Computed values

* Se in Al28Ga20N48: our DFT code (r2SCAN, Freysoldt) (+/−) transition level depth -0.543 eV, effective correlation energy U 1.18 eV, optical ionisation energy (E_opt) 0.0799 eV
* Sn-doped Al30Ga16B2N48: VASP (PBEsol, Makov-Payne) (+/−) transition level depth -0.231 eV, effective correlation energy U 0.564 eV, optical ionisation energy (E_opt) 1.14 eV
* Al39Ga9N48:Se at a strain of −1%: VASP (PBEsol, Makov-Payne) (+/−) transition level depth -0.268 eV, effective correlation energy U 0.641 eV, optical ionisation energy (E_opt) 0.602 eV
* S-doped Al43In5N48: HSE (32% exact exchange) with Kumagai-Oba charge correction (+/−) transition level depth 0.328 eV, optical ionisation energy (E_opt) 1.35 eV